SrYS2 in R-3m; r²SCAN, for the best-conducting or the mean polarisation; lowest plasmon energy for the electric field along the most conductive direction or averaged over directions 2.17 eV
tetragonal Li2BaBi2 in I4/mmm, No. 139, wavelength: 633, thickness: 10; r²SCAN, for the best-conducting or the mean polarisation; lowest plasmon energy for the electric field along the most conductive direction or averaged over directions 2.02 eV